Calculated properties

gaseous FeOBr2⁻ (sextet, anion of: dibromooxoiron) was studied in PBE0-D3(BJ)//ωB97X-D3(BJ) (remark: the quartet is spin-contaminated, so the true gap may differ much), where its quartet-state electronic energy with respect to the sextet state equals 0.39 eV.
gaseous Mo(acac) (name: (acetylacetonato)molybdenum) was studied in ωB97M-V//ωB97X-D3(BJ) (remark: the quartet is spin-contaminated, so the true gap may differ much; a ground state's spin is unsure), where its quartet-state electronic energy with respect to the sextet state equals 0.13 eV.
Within PBE0-D3(BJ)//ωB97X-D3(BJ), gaseous MoH(CO) (name: carbonylhydridomolybdenum) is found to have a quartet-state electronic energy with respect to the sextet state of 0.12 eV.
Within B2GP-PLYP-D3(BJ)//ωB97X-D3(BJ), gaseous Fe(iPr-amd) (name: (N,N'-diisopropylacetamidinato)iron) (remark: the quartet is spin-contaminated, so the true gap may differ much; a ground state's spin is unsure) is found to have a quartet-state electronic energy with respect to the sextet state of 0.49 eV.
Within B2GP-PLYP-D3(BJ)//ωB97X-D3(BJ), gaseous MoHF⁻ (sextet, anion of: fluorohydridomolybdenum) is found to have a quartet-state electronic energy with respect to the sextet state of 0.60 eV.
Within PBE0-D3(BJ)//ωB97X-D3(BJ), gaseous FeCl (name: iron monochloride) (remark: the quartet is spin-contaminated, so the true gap may differ much; a ground state's spin is unsure) is found to have a quartet-state electronic energy with respect to the sextet state of 0.19 eV.
Within B2GP-PLYP-D3(BJ)//ωB97X-D3(BJ), gaseous Fe(acac) (name: (acetylacetonato)iron) (remark: a ground state's spin is unsure) is found to have a quartet-state electronic energy with respect to the sextet state of 0.45 eV.
gaseous MoHCl⁺ (sextet, rearranged, cation of: chlorohydridomolybdenum) was studied in r²SCAN-D4//ωB97X-D3(BJ), where its quartet-state electronic energy with respect to the sextet state equals 0.40 eV.
Within ωB97M-V//ωB97X-D3(BJ), gaseous Fe(OH)(Me-amd)⁺ (sextet, cation of: (N,N'-dimethylacetamidinato)(hydroxo)iron) (remark: the quartet is spin-contaminated, so the true gap may differ much) is found to have a quartet-state electronic energy with respect to the sextet state of 0.30 eV.
Within PBE0-D3(BJ)//ωB97X-D3(BJ), gaseous Mo(PMe3)2⁺ (sextet, cation of: bis(trimethylphosphine)molybdenum) is found to have a quartet-state electronic energy with respect to the sextet state of 0.71 eV.
gaseous RuS⁺ (sextet, cation of: ruthenium monosulfide) was studied in PBE0-D3(BJ)//ωB97X-D3(BJ) (remark: a ground state's spin is unsure), where its quartet-state electronic energy with respect to the sextet state equals 0.24 eV.
Within r²SCAN-D4//ωB97X-D3(BJ), gaseous ReI3⁻ (sextet, anion of: rhenium triiodide) is found to have a quartet-state electronic energy with respect to the sextet state of 0.54 eV.
gaseous FeBr2(CO)⁺ (sextet, cation of: dibromo(carbonyl)iron) was studied in r²SCAN-D4//ωB97X-D3(BJ) (remark: the quartet is spin-contaminated, so the true gap may differ much), where its quartet-state electronic energy with respect to the sextet state equals 0.77 eV.
gaseous FeO(OH) (name: hydroxooxoiron) was studied in PBE0-D3(BJ)//ωB97X-D3(BJ) (remark: the quartet is spin-contaminated, so the true gap may differ much; a ground state's spin is unsure), where its quartet-state electronic energy with respect to the sextet state equals 0.17 eV.
Within ωB97M-V//ωB97X-D3(BJ), gaseous ReF2 (name: rhenium difluoride) is found to have a quartet-state electronic energy with respect to the sextet state of 0.24 eV.
Within r²SCAN-D4//ωB97X-D3(BJ), gaseous FeCl2(CO)⁺ (sextet, cation of: carbonyldichloroiron) is found to have a quartet-state electronic energy with respect to the sextet state of 0.27 eV.